DFT results

1. UCd2O5 (space group C2/c), +3% biaxial strain in the (001) plane: DFT-PBEsol strain energy Es 8.117 meV atom⁻¹, mean biaxial stress (tension positive) 3.134 GPa
2. Li₃SeH (space group Pm3̄m), (111) in-plane biaxial strain of +1%: DFT (r2SCAN) strain energy Es 0.455 meV atom⁻¹, mean biaxial stress (tension positive) 0.842 GPa
3. Pb7SnSe8 (space group Fm-3m), +0.5% biaxial strain in the (001) plane: DFT-PBEsol strain energy Es 0.602 meV atom⁻¹, mean biaxial stress (tension positive) 0.723 GPa
4. CdHgZn2Te4 (space group Pm), +2.4% biaxial strain in the (001) plane: Stillinger-Weber (force field) strain energy Es 8.473 meV atom⁻¹, mean biaxial stress (tension positive) 1.793 GPa
5. NbAu₆Ag (space group C2/m), uniaxial strain ∥ [001]: -3.6%: PET-MAD-S 1.6 (machine-learned potential) strain energy Es 3.225 meV atom⁻¹, tension-positive uniaxial stress -1.515 GPa
6. orthorhombic CsPbBr3 (space group Pnma), -2% uniaxial strain along [001]: DFT (r2SCAN) strain energy Es 0.971 meV atom⁻¹, tension-positive uniaxial stress -0.377 GPa
7. scheelite LuVO₄, (110) biaxial strain, ε∥ = -3.6%, ε⊥ = 0: DFT (r2SCAN) strain energy Es 39.08 meV atom⁻¹, mean biaxial stress (tension positive) -15.16 GPa
8. Nb₂Re₂S₇Te (space group Pm), +1.5% [010] uniaxial strain, lateral dimensions fixed: rVV10 strain energy Es 2.474 meV atom⁻¹, tension-positive uniaxial stress 2.596 GPa
9. Ca₂Ga₂O₅ (space group Ima2), +2.4% [010] uniaxial strain, lateral dimensions fixed: PET-OMAD-S (machine-learned potential) strain energy Es 4.926 meV atom⁻¹, tension-positive uniaxial stress 5.367 GPa
10. C2N2S2Se (space group Pnma), +1.2% biaxial strain in the (001) plane: MACE-MPA-0+D3(BJ) (machine-learned potential) strain energy Es 0.469 meV atom⁻¹, mean biaxial stress (tension positive) 0.321 GPa
11. Ga2Al2N3P (space group Cm), -2% uniaxial strain along [001]: PET-OMat-S (machine-learned potential) strain energy Es 3.154 meV atom⁻¹, tension-positive uniaxial stress -3.794 GPa
12. TiIn₂AlO₆ (space group R3), (0001) in-plane biaxial strain of -1%: MACE-MPA-0 (machine-learned potential) strain energy Es 2.295 meV atom⁻¹, mean biaxial stress (tension positive) -3.303 GPa